Calculated properties

With HSE06 hybrid DFT, we obtain for RbCdCl2Br [P4/mmm] (-1% uniaxial strain along [001]) a cell parameter a of 5.257 Å, a c-axis lattice parameter of 5.490 Å, a calculated density of 3.817 g/cm3, an average nearest-neighbor distance of 2.869 Å, a shortest Cd–neighbor distance in the first coordination shell of 2.628 Å and a longest Cd–X distance (X = first-shell neighbor) of 2.745 Å.
Calculations on Cs4RhO4 [C2/m] with MACE-MPA-0 (machine-learned potential) yield an arithmetic mean of the Voigt and Reuss shear moduli of 5.74 GPa, a Hill-averaged Young's modulus of 15.58 GPa, a polycrystalline Poisson's ratio ν (Hill average) of 0.357, a polycrystalline P-wave velocity of 2.276 km s⁻¹, an isotropic aggregate V_S of 1.074 km s⁻¹ and a Debye temperature from elastic constants of 121.6 K.
Calculations on Lu5Se4S [I4/mmm] with DFT-LDA (remark: doubtful: it includes the strain energy of another functional's geometry) yield a ΔE_f of -1.73 eV atom⁻¹.
With r2SCAN meta-GGA, we obtain for ScZr2In3 [Cmmm] (-2.4% biaxial strain in the (010) plane) a calculated band gap E_g of 0.00 eV.
With PBEsol+U, we obtain for Ba3HfMn2O9 [P-3m1] (+3% shear strain between [0001] and [11-20]) a magnetization M of 0.00 μB/atom.
Calculations on Fe3Pt [Immm] with RPA@PBEsol (remark: doubtful: it includes the strain energy of another functional's geometry) yield a ΔE_f of -0.15 eV atom⁻¹.
Calculations on Al3GaS4F4 [P3m1] with HSE06+D3 yield a cell parameter a of 7.242 Å, a c-axis lattice parameter of 5.163 Å, a calculated density of 2.513 g/cm3 and an average nearest-neighbor distance of 1.879 Å.
Calculations on Cd6SnS3Se4 [Cm] (+2% biaxial strain in the (001) plane) with r2SCAN meta-GGA yield a N(E) within ~0.4 eV of E_F of 0.054 states/eV per atom, a strain-induced change in total energy of 5.867 meV/atom and a mean biaxial stress (tension positive) of 2.241 GPa.